First-principles data

We ran HSE on a (100) slab of monoclinic Hf5CN4 (C2/m) (13.9 Å film) and found that its near-Fermi-level density of states (DOS, window half-width ≈ 0.2 eV) is 0.208 states/eV per atom.

We ran BEEF-vdW on a (110) film of Ni4Zn (about 12 Å thick ({210} on the underlying cubic axes), with Co for the outermost Ni) and found that its near-Fermi-level density of states (DOS, window half-width ≈ 0.2 eV) is 1.354 states/eV per atom, its near-EF spin polarization is -65.94 % and its largest local spin magnetic moment μ_spin is 1.827 μ_B.

When a (10-11) slab of MgPd6Ga8 (about 12 Å thick (on the ordered crystal's own axes)) is calculated with HSEsol, the near-Fermi-level density of states (DOS, window half-width ≈ 0.2 eV) is 0.237 states/eV per atom.

When the (001) surface of La4Zn2O (I4/mmm) (7.3 Å film) is calculated with HSE, the near-Fermi-level density of states (DOS, window half-width ≈ 0.2 eV) is 0.741 states/eV per atom.

We ran r²SCAN on a (100) slab of tetragonal Sc4SiTe3 (I4/mmm) (8.5 Å film) and found that its near-Fermi-level density of states (DOS, window half-width ≈ 0.2 eV) is 0.491 states/eV per atom.

We ran HSE on a (100) slab of orthorhombic ZrTa2C (Cmmm) (4.8 Å film) and found that its near-Fermi-level density of states (DOS, window half-width ≈ 0.2 eV) is 0.412 states/eV per atom.

We ran GGA-PBEsol on the (010) surface of LaY2Ni4Zn2 (C2/m) (4.1 Å film) (remark: doubtful) and found that its near-Fermi-level density of states (DOS, window half-width ≈ 0.2 eV) is 0.688 states/eV per atom.

When a (001) slab of tetragonal SrMg4Ag2 (P42/mnm) (6.8 Å film) is calculated with vdW-DF-C09 (remark: doubtful), the near-Fermi-level density of states (DOS, window half-width ≈ 0.2 eV) is 0.502 states/eV per atom.